Simulation summary

Formula, Symmetry, Case, Functional, Remark, Result
CaO3, "Aea2, #41", N substituting for O, "the study of a defect (r²SCAN, against HSE06's band edges)", -, "E_f(defect) at E_F = (E_V + E_C)/2 for the most favorable chemical potentials 1.03 eV; ΔH_f of the defect at E_F = E_VBM + E_g/2 on its energetically preferred site, in its most favorable growth limit 1.03 eV"
La8Sc7CrO24, "P-1, #2", (1-10) surface, DFT (r2SCAN), -, surface energy σ 1.29 J/m²
Cu3ScSe3, "R-3, #148", -, hybrid DFT (HSE06), -, computed energy band gap 1.67 eV
BaCu2Ga, "R-3m, #166", -, r²SCAN+rVV10, -, computed energy band gap 0.00 eV
Ni2BiS, "Fmm2, #42", -, r²SCAN+rVV10, -, K_0 80 GPa
Fe7Ti3O15, "Cc, #9", -, r²SCAN+U, -, magnetization M 0.00 μB/atom
NaCo2Si3, "Cmcm, #63", (100) surface, RPBE, -, N adsorption energy (RPBE) -0.85 eV
Pd5InSe2, "I4/mmm, #139", -, r²SCAN+rVV10, -, elastic shear modulus 30 GPa; modulus of elasticity 78 GPa
Ba4(CN2)N2, "Pnma, #62", Li at an interstitial site, DFT (r2SCAN), may include the filling of a band, intercalation voltage for one added Li atom -1.09 V
Hf2Sb3Te, "Pnnm, #58", (310) surface, r²SCAN+rVV10, -, surface energy σ 0.81 J/m²
Tm4HfN5, "I4/m, #87", -, DFT (r2SCAN), 4f levels left out, computed energy band gap 0.00 eV
Li6Cu7, "R-3m, #166", (0001) surface, DFT (r2SCAN), -, H2O adsorption energy ΔE_ads in the molecular state from r2SCAN -0.91 eV
TiPt12In3, "P4/mmm, #123", (001) surface, DFT (r2SCAN), -, surface energy σ 1.63 J/m²
Pb3SnS4, "Pm-3m, #221", -, r²SCAN+rVV10, -, computed energy band gap 0.00 eV
Dy3BiO3, "C2/m, #12", -, r²SCAN+rVV10, -, electron effective mass m* 1.81 m_0
KBaVS4, Pnma, -, r²SCAN+rVV10, -, V/N 26.4 Å^3/atom
Cd5Se4S, "P3m1, #156", Sb substituting for S, "r²SCAN+rVV10, against HSE06's band edges", -, "acceptor level above the VBM 0.82 eV; deepest defect energy level (above the VBM or below the CBM, whichever is closer) 0.75 eV"
ZnSbO2Cl, "P21/c, #14", -, hybrid DFT (HSE06), -, computed energy band gap 4.30 eV
BiSbTe3, "R3m, #160", (01-18) surface, r²SCAN+rVV10, -, surface energy σ 0.35 J/m²
K2MnO4, Pnma, (010) surface, DFT (r2SCAN), -, surface energy σ 0.31 J/m²
MnCo7, "Fm-3m, #225", neutral missing Mn atom, DFT (r2SCAN), -, total magnetic moment difference (cell with one vacancy minus perfect cell) -2.41 μB
CdMn16Cr7O32, P1, -, hybrid DFT (HSE06), -, V/N 11.0 Å^3/atom
KLuO2, R-3m, -, r²SCAN+rVV10, -, magnetization M 0.00 μB/atom
TaNbTc2, "Fm-3m, #225", -, DFT (r2SCAN), -, computed energy band gap 0.00 eV
LaMg11Zn, "C2/m, #12", -, DFT (r2SCAN), -, V/N 23.2 Å^3/atom
Mg3MnTe4, "P-4m2, #115", -, r²SCAN+rVV10, -, magnetization M 0.00 μB/atom
GeSiS4, "I-4, #82", -, evGW0, -, computed energy band gap 4.41 eV
Sc4NiIr3, "I4/mmm, #139", -, DFT (r2SCAN), -, elastic shear modulus 65 GPa; modulus of elasticity 173 GPa
NaBi5Ta4O18, Cm, (010) surface, r²SCAN+rVV10, from the mean of two faces 2.2 eV apart, electron affinity (semilocal DFT) 2.73 eV; semi-local DFT ionization potential (IP) 6.09 eV
BaLaSi2, Cmcm, -, DFT (r2SCAN), -, site magnetic moment (max.) 0.08 μB; volume magnetization μ_0M 0.00 T; magnitude of the spin polarisation of the Fermi-level density of states 0.00 %
Hf4Zr3N8, "C2/m, #12", dilute F impurity, DFT-LDA, -, solution energy of F on the N site -1.68 eV; enthalpy of solution of F substituting for N at the solubility limit 2.58 eV; misfit volume of substitutional fluorine on the nitrogen sublattice 2.8 Å³
GaAlAsP, R3m, -, DFT (r2SCAN), -, density 3.89 g cm⁻³; decomposition energy ΔE_d (compound minus competing phases) 15 meV per atom; cohesive energy per atom 3.76 eV atom⁻¹